Simulation summary

BEEF-vdW gives the (100) surface of Fe2IrRh6 (C2/m) (12.4 Å film) a net spin moment of 0.7 μB/atom.
DFT-r2SCAN gives the (11-20) surface plane of As2CrSc (R-3m) (3.8 Å thick film) a net spin moment of 0.8 μB/atom.
DFT-HSE06 predicts that the (10-10) surface of CoPt5 (P-62m) (12.3 Å film) has a net spin moment of 0.8 μB/atom.
DFT-r2SCAN predicts that Fe4Mn3 (I4mm) (remark: doubtful) has a net spin moment of 1.8 μB/atom.
OFR2 gives MgCr5TeSe7 (R3m) a net spin moment of 1.1 μB/atom.
DFT-r2SCAN gives the (110) surface plane of NbRhSb (F-43m) (10.9 Å thick film) (remark: doubtful) a net spin moment of 0.1 μB/atom.
rVV10 predicts that a 2D form of Mn2NbS6 (C2/m) (number of layers: 2) has a net spin moment of 0.6 μB/atom.
DFT-r2SCAN predicts that a (100) surface slab of As2CaFeNi (around 8 angstroms thick, outermost arsenic swapped out for phosphorus) has a net spin moment of 0.5 μB/atom.
DFT-PBEsol predicts that the (110) surface plane of Co2Ni2Pd (I4/mmm) (7.2 Å thick film) has a net spin moment of 1.1 μB/atom.
HSEsol predicts that Pr2NBi (P4/nmm) has a net spin moment of 1.0 μB/atom.
r²SCAN+rVV10 gives Fe4Ni (R-3m) a net spin moment of 2.4 μB/atom. Measurements on Fe0.8Ni0.2 (alloy) find a saturation moment per atom of 2.22 μB.
DFT-PBEsol gives Ni2Pd (P-3m1) a net spin moment of 0.5 μB/atom.